DFT results

tetragonal La₂Sc₂Ge₂O (space group I4/mmm, No. 139)
functional: r2SCAN+rVV10
mean atomic volume: 21.6 Å³/atom

tetragonal NdPdPt₂B (space group P4mm, No. 99)
functional: r²SCAN
remark: 4f moments left out
net spin moment: 0.00 Bohr magnetons per atom